DD-PBE0 on HSE06 geometries run on monoclinic ZrO2 in P21/c, Ni on Zr's site, charge -1, spin 1/2, about C1 symmetry, nucleus: O with 1 Ni at 1.86 Å and 2 Zr at 2.07 to 2.08 Å, 1.86 Å from the atom with the most spin finished: ¹⁷O Fermi contact term = -6.78 MHz, ¹⁷O anisotropic hfi parameter (A∥ − a)/2 = 6.00 MHz, CQ(¹⁷O) = -6.38 MHz, Voronoi spin population of the atom = -0.046 electrons